- LaPt in Cmcm, no. 63: r2SCAN meta-GGA formation energy from the elements -1.3 eV/atom; vs measured: formation enthalpy = -199 kJ/mol, or -1.03 eV/atom (298 K, high temperature calorimetry)
- LiMn5Te6 in P-31m, no. 162: r2SCAN meta-GGA elastic shear modulus 16 GPa, modulus of elasticity 43 GPa
- CaSn2Se4F2 in P-3m1: r2SCAN meta-GGA mean atomic volume 23 Å³/atom
- Mn3Pd5 in Cmmm, no. 65: r2SCAN meta-GGA energy gain ΔE of the spin-spiral (SS) state vs. the lowest collinear state 0.0 meV per magnetic atom, fraction of the spin-twist energy cost canceled by competing exchange interactions 5 %, spin-spiral turn angle between the closest neighbors that turn, measured from collinear alignment 0.00 °, spin rotation per unit length along the spiral propagation direction 0 ° per nm
- ScCrTaO7 in P21/c, no. 14: r2SCAN+rVV10 calculated density 4.78 g/cc, energy above the convex hull of competing phases 16 meV/atom, cohesive energy (E_coh) 6.41 eV/atom
- Mn3Cu2(100) slab in I4/mmm, no. 139: r2SCAN meta-GGA surface energy σ 1.8 J m⁻²
- Ba2Au in P4/mmm, no. 123: r2SCAN meta-GGA formation energy from the elements -0.6 eV/atom
- Co3(AsO4)2 in Cmce: r2SCAN+U calculated density 5.32 g/cc, energy above the convex hull of competing phases -21 meV/atom; vs measured: Co3(AsO4)2 (P21/c): density = 5.2 g/cm³ (single crystal, X-ray density, X-ray diffraction)
- KAl2IrO6 in P312, no. 149: r2SCAN+rVV10 calculated density 4.55 g/cc, energy above the convex hull of competing phases 112 meV/atom, cohesive energy (E_coh) 5.51 eV/atom
- MoNiIrSi2 in P21/m: r2SCAN meta-GGA formation energy from the elements -0.5 eV/atom
- GeReTeS2 in P21/c: vdW-DF-cx formation energy from the elements -0.3 eV/atom
- NaTi2Ge2NOF18 in P-1: GW (G0W0@r2SCAN) computed E_gap 8.0 eV